Computed values

## amorphous HfO2 with 6.7 OH per nm², reaction HfCl4 → HfCl3* + Cl* at a full inhibitor layer of butylamine (bound by BuNH2 + OH* → C4H10N* + H2O; 4.2 per nm²), less one molecule per cell,, 1.19 nm² cell
r2SCAN+rVV10 results
remark: an unconfirmed saddle; one patch of a glass that a learned potential made
atoms-in-molecules (AIM) charge of the reacting O atom at the transition state: -1.32 e
atoms-in-molecules (AIM) charge of the reacting Cl atom at the transition state: -0.72 e

## CH2CCH2 surface species on a NiSi2(111) slab with silicon termination
r2SCAN+rVV10//rev-vdW-DF2 results
remark: the same calculation in rev-vdW-DF2 missed its lab check
Ead (negative = bound): -2.32 eV
formation energy ΔEf with respect to gaseous CH4 and H2: 2.88 eV

## lone Pt ad-atom directly on AlN(10-10), with no layer in between, unreacted with the surface
HSE06+D3(BJ)//r2SCAN+rVV10 results
remark: the same calculation in r2SCAN+rVV10 missed its lab check
binding energy relative to the free atom (positive = bound): 4.06 eV

## PtBr2(CO) → PtBr(CO) + Br (gas phase)
B2GP-PLYP-D3(BJ)//ωB97X-D3(BJ) results
remark: not checked against measurements; includes a large, rough spin-orbit shift
bond strength (BDE, 0 K): 2.24 eV

## *Ir(CH2CHCH2)(CO)3 + *H → *Ir(CO)3 + *CH3CHCH2 on Ir(111)
rev-vdW-DF2 results
remark: the saddle is only one stage's, and another may be higher; a lower path, on which other bonds change too, may exist; the barrier may be far too high, as the path may not begin at the reactant's lowest pose; DFT didn't follow the whole path
dTS(Ir-C), breaking bond: 3.23 Å
d(C–H) at the transition state for the incipient bond: 1.11 Å
magnitude of the imaginary frequency at the transition state in the rigid-slab approximation: 49 cm-1
net charge on the adsorbate at the saddle point (Bader partitioning): -0.35 e
ΔE_ZPE‡ for the forward reaction: 0.01 eV

## polar orthorhombic (Pca21) Hf0.5Zr0.5O2 with Fe on 18.8% of the cation sites and compensating vacancies on 4.69% of the O sites, stress-free, one quasi-random Hf13Zr13Fe6O61 cell, uniform polarization reversal with oxygen crossing the cation planes, through Pbcm
r²SCAN results
remark: not checked against measurements; an electronic state is unsure
switching barrier Eb: 148.0 meV per formula unit
total energy change on polarization reversal with the dopant configuration frozen: 31.8 meV per formula unit
spontaneous polarization Ps (half the switched charge along c): 73.8 μC/cm2

## zinc-blende SiGe [F-43m], S on Si's site, an ordered alloy, in its lowest form at each charge
HSE results
remark: not checked against measurements
thermodynamic transition level ε(+2/+1) relative to the valence band maximum at a hydrostatic volumetric strain of -1.5%: 0.386 eV
thermodynamic transition level ε(+2/+1) relative to the valence band maximum at a hydrostatic volumetric strain of +1.5%: 0.389 eV
CTL (+2/+1) referenced to the valence band edge, -2% in-plane biaxial strain on (001): 0.273 eV
CTL (+2/+1) referenced to the valence band edge, +2% in-plane biaxial strain on (001): 0.206 eV
(+2/+1) charge transition level above the VBM at -1% strain under uniaxial stress along [110]: 0.311 eV
(+2/+1) charge transition level above the VBM at +1% strain under uniaxial stress along [110]: 0.340 eV

## CN-covered Al/Sc-terminated Al3Sc(111), 1.16 nm² cell
optB88-vdW//rev-vdW-DF2 results
remark: not checked against measurements; the surface itself rearranges; at best metastable in rev-vdW-DF2; may be far too high, as forms that rebuild the surface were set aside
Ē_f per adsorbate (θ = 10.3 nm⁻², zero of energy: CH4(g), NH3(g), H2(g)): 2.10 eV

## splitting of CHCHC* into CHC* and CH* on the tetragonal WSi2(112) surface with silicon as the outermost layer
rev-vdW-DF2 results
remark: a much lower path may exist
dTS(C–C) of the breaking bond: 2.10 Å
magnitude of the imaginary frequency at the transition state in the rigid-slab approximation: 485 cm-1
net charge on the adsorbate at the saddle point (Bader partitioning): -3.09 e
ΔE_ZPE‡ for the forward reaction: -0.10 eV

## Al7BN8 [Cm, #8], point defect H_N, an ordered alloy, on the 2a site with 1 B + 3 Al neighbours at a mean 1.83 Å
DD-RSH-CAM results
(2+/0) transition level above the valence band: 3.51 eV
(2+/0) transition level below the conduction band: 2.40 eV

## otherwise H-covered Si0.75Ge0.25(001)-2×1, strained to the lattice of Si (−1.0%), reaction Ge2H6(g) → GeH3* + GeH3* (dissociative adsorption; GeH3 goes to the Ge atom and GeH3 to the Si atom) at the two atoms of one dimer (bare Si and bare Ge), 2.36 nm² cell
HSE06-D3(BJ)//r2SCAN+rVV10 results
remark: not checked against measurements; one random arrangement of the alloy; other bonds change too; the product isn't quite the equation's
ΔE_rxn from the separated reactants to the product: -1.24 eV

## polar Pca2₁ phase of HfO2 with 6.25 cat.% Sc and compensating vacancies on 1.56% of O sites, (111) film at -1% biaxial strain, one quasi-random Hf30Sc2O63 cell, single domain, axis 1 the long one and 3 along the polarization as counted from fluorite
r2SCAN+rVV10 results
frozen-ion piezoelectric stress coefficient e33: 0.59 C/m²
piezoelectric tensor component e33, internal-displacement contribution: -1.91 C/m²
clamped-ion component C33 of the elastic tensor: 459 GPa